We ran HSE06 on a H interstitial defect adjacent to substitutional Al on the Hf site in baddeleyite-type HfO2 (total magnetic moment 1 μB for q = -1 and 0 μB for q = -2, metastable configuration at q = -1) (remark: one charge is never the lowest (negative U); it has rearranged away from the named sites; one vibration describes it poorly; the host also self-traps holes; such values missed their lab check) and found that its emission bandwidth at 0 K for hole capture by a center of charge -2 is 0.55 eV.
When the decomposition of SiHF2* into SiHF* and F* over Ni/Si-terminated NiSi(010) (lattice constants ordered b < a < c) is calculated with harmonic transition-state theory on rev-vdW-DF2 (remark: this method missed its lab check on barriers), the log10 k_fwd (s⁻¹) at 200 °C is 10.8, the log10 k_fwd (s⁻¹) at 300 °C is 11.1, the log10 k_fwd (s⁻¹) at 400 °C is 11.3 and the lg(k_rev/s⁻¹) at 300 °C, site-normalised, unit coverages is 6.8.
When gaseous Al(NMe3) (name: (trimethylamine)aluminium) is calculated with PBE0-D3(BJ)//ωB97X-D3(BJ) (remark: not checked against measurements), the vertical IP is 4.79 eV and the adiabatic ionization potential is 4.74 eV.
We ran r2SCAN on HSE06 geometries on a F interstitial defect adjacent to a vacant Ga site in wurtzite GaN in P63mc, hexagonal (charge +1, spin 3/2, about C3v symmetry, nucleus: N with 3 Ga at 1.92 to 1.93 Å, with the most spin, mean of 3 alike) (remark: a state with opposed spins is lower; the ground state is unsure; in a test radical the isotropic part was over 25% off the all-electron value) and found that its isotropic part of the nitrogen-14 hyperfine tensor is 20.7 MHz and its axial part b of the ¹⁴N hyperfine interaction (A∥ = a_iso + 2b) is 13.2 MHz.
When an isolated neutral Ar–Cd atom pair (lowest-lying state found, taken as positive with the positive pole at Cd) is calculated with scalar-relativistic r2SCAN, the dipole moment with the atoms 2.2 Å apart is -3.13 D, the dipole moment with the atoms 2.4 Å apart is -2.46 D, the dipole moment with the atoms 2.6 Å apart is -1.85 D, the dipole moment with the atoms 2.8 Å apart is -1.34 D, the dipole moment with the atoms 3 Å apart is -0.95 D and the dipole moment with the atoms 3.25 Å apart is -0.60 D.
When a lone Sb ad-atom on Ru(0001) is calculated with transition-state theory on PBEsol with r2SCAN+rVV10's prefactor (remark: the same calculation in r2SCAN+rVV10 missed its lab check on barriers), the surface-diffusion hop rate per path, lowest-barrier direction, 25 °C is 3.8e+09 s⁻¹, the surface-diffusion hop rate per path, lowest-barrier direction, 100 °C is 1.3e+10 s⁻¹ and the surface-diffusion hop rate per path, lowest-barrier direction, 250 °C is 5.4e+10 s⁻¹.
When the gas-phase unimolecular decomposition of the HfCl(OH)3 cation to the HfCl(OH)2 cation and neutral OH is calculated with ωB97M-V//ωB97X-D3(BJ) (remark: not checked against measurements), the D(0 K) is 1.95 eV.
When substitutional Pb on the In site in ZB InP (dopant-favourable growth limit, (Δμ_Pb, Δμ_In) = (-0.02, -0.66) eV with respect to the elements) is calculated with r2SCAN+rVV10 with HSE06 band edges (remark: not checked against measurements), the formation energy (charge +1, Fermi level at VBM) is -0.05 eV, the formation energy (charge -1, Fermi level at VBM) is 2.85 eV and the midgap formation energy is 0.66 eV.
We ran r2SCAN on an added Al atom in a-La2Si2O7 (defect charge +1, ensemble average over cells) (remark: a learned potential made the glass; a saddle is unconfirmed) and found that its Bader charge of Al at the highest-energy point of the migration path is 1.86 e, its saddle-point net spin moment for migration is 0 μ_B, its nearest-neighbour distance of Al at the migration saddle point is 1.85 angstrom and its glass strain energy at the top of the migration barrier is 7.37 eV.
When the Si knock-on in Si3N4 (structure: β-Si3N4, coordination: 4 N, cell: 182 atoms, temperature: 0 K, knock-on direction: [-0.11 -0.13 0.24 1], angle from direction to a bonded neighbor: 23°, impact parameter: 0.7 Å to N 1.6 Å ahead, recoil energy: 56.3 eV, one trajectory) is calculated with r2SCAN molecular dynamics, the kinetic energy of the primary knock-on atom at 3.44 fs is 42.40 eV, the kinetic energy of the primary knock-on atom at 5.25 fs is 27.64 eV, the kinetic energy of the primary knock-on atom at 7.31 fs is 21.82 eV, the kinetic energy of the primary knock-on atom at 11.27 fs is 18.83 eV, the kinetic energy of the primary knock-on atom at 16.33 fs is 13.44 eV and the kinetic energy of the primary knock-on atom at 24.73 fs is 1.79 eV.
When gaseous TeH(OSiMe3) (name: hydrido(trimethylsiloxo)tellurium) is calculated with binary-encounter-Bethe (BEB) theory on Hartree-Fock orbitals with an ωB97M-V threshold (remark: not checked against measurements), the electron collisional ionisation rate coefficient in a Maxwellian plasma with kT_e = 2 eV is 6.8e-16 m³/s, the electron collisional ionisation rate coefficient in a Maxwellian plasma with kT_e = 3 eV is 4.6e-15 m³/s, the electron collisional ionisation rate coefficient in a Maxwellian plasma with kT_e = 5 eV is 2.7e-14 m³/s and the electron collisional ionisation rate coefficient in a Maxwellian plasma with kT_e = 10 eV is 1.3e-13 m³/s.
When a substitutional Mg atom in the top layer of W(110) is calculated with RPBE on rescaled rev-vdW-DF2 geometries (remark: the same calculation in rev-vdW-DF2 missed its lab check on pure metals), the substitution energy of Mg for W relative to bulk Mg and bulk W is -0.09 eV and the E_segr from a like site at 4.4 Å depth to this site (negative if exothermic) is -1.33 eV.
When a ferroelectric Pca2_1 Hf0.5Zr0.5O2(001) film sandwiched between N-terminated NbN(111) electrodes under short-circuit conditions (ordered alloy, 8 cation layers thick, NbN (NaCl structure) strained to the film's in-plane lattice, single-domain state, abrupt interfaces, polarization zero at cubic fluorite) is calculated with r2SCAN+rVV10 (remark: not checked against measurements), the minimum in-plane principal strain applied to the electrode to match the film (positive for tension) is -3.0 % and the higher principal epitaxial strain of the electrode on the film (tensile positive) is -2.7 %.
We ran r2SCAN+rVV10//rev-vdW-DF2 on the conversion of surface-bound cyclo[C(CH3)CH2CH2CH2CH] to surface-bound cyclo[C(CH3)CH2CH2CHCH] and one hydrogen adatom on the scandium/silicon-terminated (010) face of ScSi (cell edges c < a < b) (remark: the same calculation in rev-vdW-DF2 missed its lab check; the program warned about an electronic state) and found that its activation barrier relative to the adsorbed reactant is 0.72 eV and its apparent activation barrier, referenced to the gas-phase reactant is -0.20 eV.
When gaseous MoBr2(CO)⁺ (quartet, cation of: dibromo(carbonyl)molybdenum) is calculated with r2SCAN-D4//ωB97X-D3(BJ) (remark: the doublet is spin-contaminated, so the true gap may differ much), the electronic spin-state splitting E_doublet − E_quartet is 0.25 eV.
We ran HSE06 ΔSCF on r2SCAN+rVV10 geometries on a Si atom (in C3H9Si; bonded to 3 C, and to O of the surface) of the adsorbed product of the step SiMe3(NMe2) → SiMe3* + NMe2* on clean wurtzite ZnO(10-10) (θ = 0.75 nm⁻²) (remark: not checked against measurements; the product may have lower forms) and found that its chemical shift of the silicon 2p3/2 binding energy relative to Si with one N and 3 C neighbours in N,N-dimethyltrimethylsilylamine vapour is 0.51 eV.
We ran r2SCAN-D4/SMD//B3LYP-D4 with 12 explicit outer waters on Ag(H2O)4+ + C6H4N3- = Ag(C6H4N3)(H2O) + 3 H2O (in aqueous solution) (ligand, in any protonation state: benzotriazole) (remark: the same calculation in ωB97M-V/SMD missed its lab check; the method's mean absolute error on like measurements is 1.9 log units) and found that its log10 of the complex formation constant at 25 °C is 5.0.
When a Zn atom (bonded to 4 O; 3.61 Å from the defect) at interstitial H (charge -1; as a hydroxyl; nearest metals Ga at 2.3 Å, Zn at 2.5 Å, Zn at 2.8 Å, Zn at 2.9 Å and Zn at 3.0 Å) in amorphous Ga-Zn oxide (Ga:Zn = 1:1) is calculated with r2SCAN (remark: not checked against measurements; a learned potential made the glass; metals trap two of the electrons, and in HSE06 such forms are almost never as stable as charge +1; includes a lasting rearrangement of the glass; without the cell's charged background, about 0.2 eV higher per unit of positive charge; with the core hole its sign may differ), the initial-state ΔBE(Zn 1s) vs. the Zn mean in the defect-free film is -0.10 eV and the change in the atom's initial-state Zn 1s binding energy on introducing the defect is 0.22 eV.
When an isolated neutral K–Ir atom pair (energies in the center-of-mass system, classical scattering by the repulsive branch of the lowest state identified) is calculated with scalar-relativistic CCSD(T) (remark: not checked against measurements), the diffusion cross section at 100 eV is 4.15 Å², the diffusion cross section at 300 eV is 2.65 Å², the diffusion cross section at 1000 eV is 1.48 Å² and the diffusion cross section at 3000 eV is 0.772 Å².
We ran r2SCAN+rVV10 on the reaction HfCp2Me2 → Hf(C5H5)Me2* + C5H5* (HfCp2Me2 = bis(cyclopentadienyl)dimethylhafnium) on clean C54-TiSi2(001) (1.57 nm² of surface per supercell) (remark: not checked against measurements; other bonds change too; the slab has a lower form) and found that its ΔEr for forming the adsorbed products from the non-interacting reactants is -2.45 eV.
We ran HSE06 ΔSCF on r2SCAN+rVV10 geometries on an N atom (bonded to 3 Si, and to Zn of the surface) of intact adsorbed trisilylamine on clean amorphous InGaZnO4 surface (θ = 0.86 nm⁻²) (remark: its lab check passed, but had no case like this; one small patch, and a learned potential made the glass; at best metastable, as a reacted form is lower) and found that its N 1s binding energy (referenced to the vacuum level of the adsorbate-free surface, calibrated to one measured line) is 403.66 eV.
When the gas-phase dissociative electron attachment e⁻ + triaz → (CH3)2CHNNN⁻ + iPr (parent molecule: the neutral radical of the 1,3-diisopropyltriazenido ligand) is calculated with r2SCAN-D4//ωB97X-D3(BJ) (remark: not checked against measurements), the 0 K thermochemical threshold energy is 0.46 eV.
We ran r2SCAN+rVV10 on GaN in the flat-layer P6_3/mmc-type hexagonal structure (planarity imposed), with Zn on 16.7% and Zr on 16.7% of cation sites (0 GPa, Ga32Zn8Zr8N48 quasirandom supercell, single configuration) (remark: not checked against measurements) and found that its a-axis lattice constant is 3.394 angstrom and its lattice constant c is 4.705 angstrom.
We ran PBE0-D3(BJ)//ωB97X-D3(BJ) on the reactant complex of the gas-phase ligand exchange SiH3N(CH3)2 + AlI3 → SiH2IN(CH3)2 + AlHI2 (singlet) (remark: not checked against measurements) and found that its H_rel (298 K, separated reactants as zero) is -143.8 kJ mol⁻¹.
We ran r2SCAN+rVV10 on the Ag(001)/P4mm-PbTiO3(001)/Ag(001) junction in short circuit (17 cation planes thick, ending in PbO, fcc Ag strained to fit the film, abrupt single-domain model) (remark: not checked against measurements) and found that its mean out-of-plane polar cation–anion off-centring in the bulk material is 0.41 angstrom.
We ran ωB97M-V without VV10//ωB97X-D3(BJ) on gaseous MoO2(Me-amd)2 (name: bis(N,N'-dimethylacetamidinato)dioxomolybdenum) (remark: not checked against measurements) and found that its mean static electronic polarizability volume α′ is 26.1 Å^3.
When an In substitutional in c-Si (charge state -1, free-carrier scattering neglected, defect concentration 1 × 10²⁰ cm⁻³, T = 300 K, RTA) is calculated with HSE06 (partly with r2SCAN force constants) + T-matrix and Boltzmann transport (remark: the same calculation in r2SCAN missed its lab check on dopants that give free carriers), the 50% accumulation frequency of the lattice thermal conductivity is 1.5 THz and the phonon mean free path at 50% cumulative thermal conductivity is 760 nm.
When a C atom (bonded to H, N and 2 C; C-N 1.45 Å, C-C 1.52 to 1.53 Å) of gaseous N,N'-diisopropyl-N'',N''-dimethylguanidine (Hguan) (free molecule) is calculated with HSE06 ΔSCF on r2SCAN+rVV10 geometries, the binding energy Eb of the carbon 1s level with respect to the vacuum level on a scale anchored to one measured peak is 290.90 eV and the C 1s core-level shift with respect to C bound to 4 H atoms in gaseous CH4 is 0.06 eV.
We ran ωB97M-V//ωB97X-D3(BJ) on gaseous RhMe(CO)2 (name: dicarbonyl(methyl)rhodium) and found that its r_rms of the extra electron's orbital in the relaxed anion is 1.9 angstrom.
When a free-standing Hf0.5Zr0.5O2 slab (parent phase: polar orthorhombic Pca21, orientation: (001), cation layers: 7) (bulk polarization along c, layer-by-layer Hf/Zr ordering, no adsorbates, face labels follow the as-cut polarization) is calculated with r2SCAN+rVV10 (remark: not checked against measurements; the film left that phase as it relaxed, and what it became depends on the search), the d_1,2 (cation layers numbered from the P+ surface) is 2.705 angstrom, the d_2,3 (cation layers numbered from the P+ surface) is 2.665 angstrom, the d_3,4 (cation layers numbered from the P+ surface) is 2.646 angstrom, the d_4,5 (cation layers numbered from the P+ surface) is 2.641 angstrom, the d_5,6 (cation layers numbered from the P+ surface) is 2.656 angstrom and the d_6,7 (cation layers numbered from the P+ surface) is 2.645 angstrom.
When an O atom (bonded to 2 In and 1 Zn at 1.89 to 2.12 Å) in In-Ga-Zn oxide (amorphous, 2:1:3 metal atomic ratio) (defect-free, melt-quenched sample 1) is calculated with r2SCAN with semicore states (remark: such values missed their lab check; a learned potential made the glass), the ¹⁷O quadrupole coupling C_Q (eQV_zz/h) is 3.83 MHz.
We ran r2SCAN on tetragonal P42/nmc ZrO2 co-doped with Y on 6.25% of cation sites and F on 3.12% of anion sites (0 GPa, Zr30Y2O62F2 quasirandom supercell, single configuration) (remark: the same calculation in r2SCAN+rVV10 missed its lab check) and found that its relative energy (polar Pca2_1 phase = 0) is 29.8 meV per formula unit.